DFT results

amorphous Ga-Zn-O with Ga:Zn = 2:1, H atom (of a hydroxyl; nearest O at 0.984 and 1.72 Å; its O has Ga at 1.91 Å (which has 5 O), Zn at 1.93 Å (4 O)) at interstitial H (charge +1; as a hydroxyl; nearest metals Ga at 2.4 Å, Ga at 2.5 Å, Zn at 2.5 Å, Ga at 2.6 Å and Ga at 3.4 Å) / r2SCAN (remark: such values missed their lab check, which had only other elements; a learned potential made the glass; includes a lasting rearrangement of the glass) / ²H C_Q: 0.229 MHz / asymmetry parameter of the nuclear quadrupole interaction: 0.04
amorphous In-Ga-O with In:Ga = 1:5, H atom (of a hydroxyl; nearest O at 0.999 and 1.70 Å; its O has Ga at 1.87 Å (which has 4 O), In at 2.19 Å (5 O)) at interstitial H (charge +1; as a hydroxyl; nearest metals Ga at 2.4 Å, In at 2.6 Å, Ga at 2.7 Å, Ga at 2.9 Å and Ga at 3.0 Å) / LAK on r2SCAN geometries (remark: such values missed their lab check, which had only other elements; a learned potential made the glass) / ²H C_Q: 0.193 MHz / asymmetry parameter of the nuclear quadrupole interaction: 0.16
a-InGaZnO (In:Ga:Zn = 5:1:3), H atom (of a hydroxyl; nearest O at 1.102 and 1.32 Å; its O has Ga at 1.91 Å (which has 5 O), Zn at 2.00 Å (4 O), Zn at 2.10 Å (5 O)) at interstitial H (charge -1; as a hydroxyl; nearest metals Ga at 2.3 Å, Zn at 2.4 Å, In at 2.7 Å, Zn at 2.8 Å and In at 2.9 Å) / LAK on r2SCAN geometries (remark: such values missed their lab check, which had only other elements; a learned potential made the glass; it may ionize in a larger cell; metals trap two of the electrons, and in HSE06 such forms are almost never as stable as charge +1; includes a lasting rearrangement of the glass) / ²H C_Q: 0.052 MHz / asymmetry parameter of the nuclear quadrupole interaction: 0.24
InGaZnO4 (amorphous, quench rate = 270 K/ps), H atom (of a hydroxyl; nearest O at 0.984 and 2.70 Å; its O has Zn at 2.04 Å (which has 5 O), Zn at 2.06 Å (4 O), In at 2.21 Å (5 O); H at 1.61 Å) at two interstitial H from a split H2 (charge 0; as one H on metal and a hydroxyl; the metals nearest to either H are Zn at 1.7 Å, In at 2.1 Å, Zn at 2.5 Å, Zn at 2.5 Å and In at 2.7 Å) / HSE06 on r2SCAN geometries (remark: such values missed their lab check, which had only other elements; a learned potential made the glass) / ²H C_Q: 0.245 MHz / asymmetry parameter of the nuclear quadrupole interaction: 0.04
amorphous In-Zn-O with In:Zn = 2:1, H atom (neighbours In at 1.92 Å (which has 5 O), In at 1.97 Å (5 O), In at 2.22 Å (5 O); nearest O at 2.66 and 2.71 Å) at interstitial H (charge -1; as H on metal; nearest metals In at 1.9 Å, In at 2.0 Å, In at 2.2 Å, In at 3.0 Å and Zn at 3.3 Å) / HSE06 on r2SCAN geometries (remark: such values missed their lab check, which had only other elements; a learned potential made the glass; usually not the lowest form at this charge; includes a lasting rearrangement of the glass) / ²H C_Q: 0.053 MHz / asymmetry parameter of the nuclear quadrupole interaction: 0.45
amorphous In-Ga-Zn oxide (In:Ga:Zn = 4:1:1), H atom (of a hydroxyl; nearest O at 0.969 and 2.51 Å; its O has Zn at 2.07 Å (which has 5 O), In at 2.25 Å (6 O), In at 2.31 Å (6 O)) at interstitial H (charge -1; as a hydroxyl; nearest metals Zn at 2.4 Å, In at 2.5 Å, Zn at 2.7 Å, In at 2.8 Å and In at 3.0 Å) / r2SCAN (remark: such values missed their lab check, which had only other elements; a learned potential made the glass; it may ionize in a larger cell; metals trap two of the electrons, and in HSE06 such forms are almost never as stable as charge +1) / ²H C_Q: 0.286 MHz / asymmetry parameter of the nuclear quadrupole interaction: 0.01
amorphous In-Ga-Zn oxide (In:Ga:Zn = 1:3:6), H atom (neighbours Zn at 1.68 Å (which has 4 O), Zn at 1.80 Å (3 O); nearest O at 2.28 and 2.40 Å; H at 1.286 Å) at two interstitial H from a split H2 (charge 0; as one H on metal and a hydroxyl; the metals nearest to either H are Zn at 1.7 Å, Zn at 1.8 Å, Ga at 2.3 Å, Zn at 2.5 Å and In at 2.7 Å) / LAK on r2SCAN geometries (remark: such values missed their lab check, which had only other elements; a learned potential made the glass; the sign means little, as η is near 1) / ²H C_Q: -0.049 MHz / asymmetry parameter of the nuclear quadrupole interaction: 0.88
amorphous In-Ga-Zn oxide (In:Ga:Zn = 2:1:3), H atom (of a hydroxyl; nearest O at 0.976 and 1.81 Å; its O has Zn at 1.93 Å (which has 4 O), Zn at 2.08 Å (5 O), Zn at 2.14 Å (5 O)) at interstitial H (charge -1; as a hydroxyl; nearest metals Zn at 2.3 Å, Zn at 2.4 Å, Zn at 2.5 Å, Zn at 2.6 Å and In at 2.8 Å) / LAK on r2SCAN geometries (remark: such values missed their lab check, which had only other elements; a learned potential made the glass; metals trap two of the electrons, and in HSE06 such forms are almost never as stable as charge +1; includes a lasting rearrangement of the glass) / ²H C_Q: 0.254 MHz / asymmetry parameter of the nuclear quadrupole interaction: 0.07
amorphous In-Ga-O with In:Ga = 1:1, H atom (neighbours In at 1.80 Å (which has 4 O), Ga at 1.92 Å (4 O); nearest O at 2.51 and 2.69 Å; H at 2.05 Å) at an O vacancy holding two H (charge 0; as two H on metals; the missing O was bonded to 2 In and 2 Ga; nearest metals Ga at 2.2 Å, Ga at 2.2 Å, In at 2.3 Å, In at 2.8 Å and In at 3.4 Å) / LAK on r2SCAN geometries (remark: such values missed their lab check, which had only other elements; a learned potential made the glass) / ²H C_Q: 0.063 MHz / asymmetry parameter of the nuclear quadrupole interaction: 0.15
a-InGaZnO (In:Ga:Zn = 1:4:1), H atom (neighbours Ga at 1.63 Å (which has 3 O), Ga at 1.82 Å (4 O); nearest O at 2.50 and 2.65 Å) at an O vacancy holding two H (charge +2; as one H on metal and a hydroxyl; the missing O was bonded to 3 Ga and 1 Zn; nearest metals Ga at 1.8 Å, Ga at 2.0 Å, Ga at 2.4 Å, Zn at 2.7 Å and Ga at 3.5 Å) / LAK on r2SCAN geometries (remark: such values missed their lab check, which had only other elements; a learned potential made the glass) / ²H C_Q: 0.086 MHz / asymmetry parameter of the nuclear quadrupole interaction: 0.21
non-crystalline Ga2O3, H atom (neighbours Ga at 1.53 Å (which has 3 O); nearest O at 2.23 and 2.66 Å) at interstitial H (charge -1; as H on metal; nearest metals Ga at 1.5 Å, Ga at 2.6 Å, Ga at 2.6 Å, Ga at 2.7 Å and Ga at 3.4 Å) / LAK on r2SCAN geometries (remark: such values missed their lab check, which had only other elements; a learned potential made the glass; usually not the lowest form at this charge) / ²H C_Q: 0.090 MHz / asymmetry parameter of the nuclear quadrupole interaction: 0.02
amorphous Ga-Zn-O with Ga:Zn = 1:1, H atom (neighbours Zn at 1.63 Å (which has 3 O), Zn at 1.74 Å (3 O); nearest O at 2.55 and 2.71 Å) at an O vacancy holding one H (charge -1; as H on metal; the missing O was bonded to 1 Ga and 3 Zn; nearest metals Zn at 1.7 Å, Zn at 1.9 Å, Ga at 2.2 Å, Zn at 2.6 Å and Ga at 3.2 Å) / r2SCAN (remark: such values missed their lab check, which had only other elements; a learned potential made the glass; metals trap two of the electrons) / ²H C_Q: 0.075 MHz / asymmetry parameter of the nuclear quadrupole interaction: 0.16
amorphous In-Zn-O with In:Zn = 1:5, H atom (neighbours Zn at 1.62 Å (which has 3 O); nearest O at 2.46 and 2.76 Å; H at 1.50 Å) at two interstitial H from a split H2 (charge 0; as one H on metal and a hydroxyl; the metals nearest to either H are Zn at 1.6 Å, Zn at 2.4 Å, Zn at 2.5 Å, In at 2.6 Å and In at 2.7 Å) / r2SCAN (remark: such values missed their lab check, which had only other elements; a learned potential made the glass; includes a lasting rearrangement of the glass) / ²H C_Q: 0.054 MHz / asymmetry parameter of the nuclear quadrupole interaction: 0.42
amorphous In-Ga-O with In:Ga = 1:2, H atom (neighbours In at 1.85 Å (which has 5 O), In at 1.97 Å (6 O); nearest O at 2.45 and 2.48 Å) at interstitial H (charge -1; as H on metal; nearest metals In at 1.8 Å, In at 2.0 Å, Ga at 2.7 Å, Ga at 2.9 Å and Ga at 3.0 Å) / HSE06 on r2SCAN geometries (remark: such values missed their lab check, which had only other elements; a learned potential made the glass; usually not the lowest form at this charge) / ²H C_Q: 0.045 MHz / asymmetry parameter of the nuclear quadrupole interaction: 0.57
a-InGaZnO (In:Ga:Zn = 3:1:1), H atom (neighbours Zn at 1.92 Å (which has 4 O), In at 1.95 Å (5 O), In at 2.11 Å (5 O); nearest O at 2.39 and 2.39 Å) at interstitial H (charge -1; as H on metal; nearest metals Zn at 1.9 Å, In at 1.9 Å, In at 2.1 Å, In at 3.1 Å and In at 3.2 Å) / r2SCAN (remark: such values missed their lab check, which had only other elements; a learned potential made the glass; usually not the lowest form at this charge; includes a lasting rearrangement of the glass) / ²H C_Q: -0.027 MHz / asymmetry parameter of the nuclear quadrupole interaction: 0.65
amorphous Ga-Zn-O with Ga:Zn = 5:1, H atom (neighbours Ga at 1.56 Å (which has 3 O); nearest O at 2.43 and 2.48 Å) at an O vacancy holding one H (charge +1; as H on metal; the missing O was bonded to 3 Ga; nearest metals Ga at 1.7 Å, Ga at 2.3 Å, Ga at 2.5 Å, Ga at 2.9 Å and Ga at 3.3 Å) / r2SCAN (remark: such values missed their lab check, which had only other elements; a learned potential made the glass) / ²H C_Q: 0.076 MHz / asymmetry parameter of the nuclear quadrupole interaction: 0.17
amorphous In-Ga-Zn oxide (In:Ga:Zn = 2:1:1), H atom (neighbours Ga at 1.60 Å (which has 3 O), In at 2.10 Å (4 O); nearest O at 2.60 and 2.60 Å) at an O vacancy holding one H (charge -1; as H on metal; the missing O was bonded to 2 In and 1 Ga; nearest metals In at 2.0 Å, In at 2.1 Å, Ga at 2.1 Å, Zn at 2.7 Å and Zn at 3.2 Å) / LAK on r2SCAN geometries (remark: such values missed their lab check, which had only other elements; a learned potential made the glass; it may ionize in a larger cell; metals trap two of the electrons, and in HSE06 such forms are almost never as stable as charge +1) / ²H C_Q: 0.084 MHz / asymmetry parameter of the nuclear quadrupole interaction: 0.11
a-InGaZnO (In:Ga:Zn = 3:2:1), H atom (of a hydroxyl; nearest O at 0.985 and 1.85 Å; its O has Zn at 2.03 Å (which has 3 O), In at 2.23 Å (6 O)) at interstitial H (charge +1; as a hydroxyl; nearest metals Zn at 2.4 Å, In at 2.6 Å, Zn at 2.8 Å, Ga at 3.2 Å and Ga at 3.4 Å) / LAK on r2SCAN geometries (remark: such values missed their lab check, which had only other elements; a learned potential made the glass) / ²H C_Q: 0.239 MHz / asymmetry parameter of the nuclear quadrupole interaction: 0.08
amorphous In-Ga-O with In:Ga = 2:1, H atom (neighbours Ga at 1.53 Å (which has 3 O); nearest O at 2.59 and 2.63 Å) at interstitial H (charge -1; as H on metal; nearest metals Ga at 1.5 Å, In at 2.5 Å, Ga at 2.6 Å, Ga at 3.1 Å and In at 3.4 Å) / HSE06 on r2SCAN geometries (remark: such values missed their lab check, which had only other elements; a learned potential made the glass; usually not the lowest form at this charge; includes a lasting rearrangement of the glass) / ²H C_Q: 0.084 MHz / asymmetry parameter of the nuclear quadrupole interaction: 0.08
amorphous In-Zn-O with In:Zn = 1:1, H atom (neighbours Zn at 1.86 Å (which has 3 O), In at 1.91 Å (4 O), Zn at 1.98 Å (3 O); nearest O at 2.81 and 2.83 Å) at an O vacancy holding one H (charge +1; as H on metal; the missing O was bonded to 1 In and 3 Zn; nearest metals In at 1.8 Å, Zn at 2.1 Å, Zn at 2.3 Å, Zn at 3.1 Å and Zn at 3.3 Å) / HSE06 on r2SCAN geometries (remark: such values missed their lab check, which had only other elements; a learned potential made the glass; includes a lasting rearrangement of the glass; the sign means little, as η is near 1) / ²H C_Q: -0.032 MHz / asymmetry parameter of the nuclear quadrupole interaction: 0.85
a-InGaZnO (In:Ga:Zn = 2:3:1), H atom (neighbours In at 1.77 Å (which has 3 O), Ga at 1.85 Å (4 O); nearest O at 2.44 and 2.46 Å; H at 2.19 Å) at an O vacancy holding two H (charge 0; as two H on metals; the missing O was bonded to 1 In and 2 Ga; nearest metals In at 1.9 Å, Ga at 2.0 Å, Ga at 2.5 Å, Ga at 3.2 Å and Ga at 3.6 Å) / r2SCAN (remark: such values missed their lab check, which had only other elements; a learned potential made the glass; includes a lasting rearrangement of the glass) / ²H C_Q: 0.072 MHz / asymmetry parameter of the nuclear quadrupole interaction: 0.13
a-InGaZnO (In:Ga:Zn = 1:3:2), H atom (neighbours Ga at 1.57 Å (which has 3 O), Zn at 1.93 Å (4 O); nearest O at 2.50 and 2.62 Å; H at 2.03 Å) at an O vacancy holding two H (charge 0; as two H on metals; the missing O was bonded to 2 Ga and 2 Zn; nearest metals Zn at 1.9 Å, Ga at 2.0 Å, Ga at 2.1 Å, Zn at 2.4 Å and Zn at 3.4 Å) / HSE06 on r2SCAN geometries (remark: such values missed their lab check, which had only other elements; a learned potential made the glass) / ²H C_Q: 0.089 MHz / asymmetry parameter of the nuclear quadrupole interaction: 0.10
a-InGaZnO (In:Ga:Zn = 5:1:6), H atom (neighbours Zn at 1.74 Å (which has 3 O), In at 2.00 Å (4 O); nearest O at 2.73 and 2.74 Å) at an O vacancy holding one H (charge +1; as H on metal; the missing O was bonded to 3 In and 1 Zn; nearest metals Zn at 2.0 Å, In at 2.3 Å, In at 2.4 Å, In at 2.8 Å and In at 2.8 Å) / LAK on r2SCAN geometries (remark: such values missed their lab check, which had only other elements; a learned potential made the glass) / ²H C_Q: 0.032 MHz / asymmetry parameter of the nuclear quadrupole interaction: 0.84
a-InGaZnO (In:Ga:Zn = 1:1:4), H atom (neighbours Ga at 1.63 Å (which has 3 O), Zn at 1.80 Å (3 O); nearest O at 2.83 and 2.89 Å) at an O vacancy holding two H (charge +2; as one H on metal and a hydroxyl; the missing O was bonded to 1 In, 1 Ga and 2 Zn; nearest metals Ga at 1.9 Å, Zn at 2.0 Å, In at 2.6 Å, Ga at 3.3 Å and Zn at 3.5 Å) / r2SCAN (remark: such values missed their lab check, which had only other elements; a learned potential made the glass; the structure isn't a minimum in HSE06) / ²H C_Q: 0.062 MHz / asymmetry parameter of the nuclear quadrupole interaction: 0.45